Crystal	Symmetry	Method	Remark	Result
tetragonal Hf3Po2	I4/mmm	r2SCAN+rVV10	-	absorption of a small sphere in water (400 to 700 nm) 9.4 μm²/μm³; absorption of a small sphere in water (700 to 1350 nm) 5.2 μm²/μm³
tetragonal LaAcSn6	P4/mmm	DFT-r2SCAN	-	colour CIELAB (L*) 87; colour CIELAB (a*) 1; colour CIELAB (b*) 2; colour CIELAB (C*) 2
tetragonal Y2ReO5	I4/m	r2SCAN shifted to the HSE06 gap	-	refractive index at long wavelengths 2.33; electronic permittivity 5.42; refractive index at 589 nm 2.54; birefringence at long wavelengths 0.214; birefringence at 589 nm 0.188; onset of direct absorption at 1 per μm 2.10 eV
Na2FeTcF8	Cmmm	r2SCAN+U	-	other spins edge below the valence band top 1.17 eV; other spins edge above the conduction band bottom 1.33 eV
monoclinic Ti2Nb2In	C2/m	DFT-r2SCAN	-	magnetic moment 0.43 μB/atom
rhombohedral Y8Sn3Te4S	R-3m	r2SCAN+rVV10	-	volume 28.6 Å³/atom
trigonal Zr3Mn8Zn	P3m1	DFT-r2SCAN	-	nearest neighbours (Mn–Mn) 2.52 Å; nearest neighbours (Mn–Zn) 2.91 Å; nearest neighbours (Zr–Mn) 2.94 Å
Ta5Mo2	C2/m	DFT-r2SCAN	metallic, and in good metals electrons carry most of the heat	bulk over shear modulus 2.72; longitudinal sound speed 4.67 km/s; transverse sound speed 2.32 km/s; mean sound speed 2.60 km/s; Debye temperature 300 K; minimum lattice thermal conductivity 0.77 W/(m K)
Ti2VRh9	P4/mmm	DFT-r2SCAN	-	bulk modulus 261 GPa
Nb3Rh2Pd	P4/mmm	DFT-r2SCAN	-	plasma frequency 6.17 eV; rms Fermi velocity 5.42 ×10⁵ m/s; resistivity times mean free path 7.55 ×10⁻¹⁶ Ω m²; lowest plasma frequency 5.06 eV; highest plasma frequency 6.65 eV; resistivity times mean free path along best axis 6.55 ×10⁻¹⁶ Ω m²
trigonal Cu7Si2	P-3m1	DFT-r2SCAN	-	formation energy -0.02 eV/atom
tetragonal Sr4SnBi	P4/mmm	DFT-r2SCAN	-	permittivity at 633 nm (ε1) 9.4; permittivity at 633 nm (ε2) 5.7